{"compound": "TiHfCN", "space_group": "R3m", "system": "(11-20) facet, 4.7 Å film", "method": "GGA-PBE", "remark": "doubtful: it includes the strain energy of another functional's geometry", "surface energy [J/m2]": 3.3}
{"compound": "B1 indium nitride", "system": "(110) facet, 8.2 Å film", "method": "GGA-PBE", "surface energy [J/m2]": 1.4}